Simulation summary

reaction Ta(CO)* → Ta* + CO* on N-terminated ε-TaN(10-11) by rev-vdW-DF2 (remark: this method puts whole depositions too far uphill) -> ΔE_r (each adsorbed species calculated separately) 1.10 eV